MnPtGe (space group P63/mmc) was studied in r2SCAN (remark: without LO-TO splitting), where its highest Γ-point phonon frequency equals 226 cm⁻¹.

Within r2SCAN, Cr3Fe (space group Pm-3n) (remark: doubtful; without LO-TO splitting) is found to have a highest Γ-point phonon frequency of 302 cm⁻¹.